* AbC AcB-stacked ZrSSe on SnSe₂, with ZrSSe ordered Se-Zr-S from the bottom, site letters run upward, cations lowercase and anions uppercase, layers constrained to equal in-plane lattice constants: optB86b-vdW (remark: not checked against measurements) VBM relative to the vacuum level above -5.848 eV, CBM vs. vacuum (top surface) -5.297 eV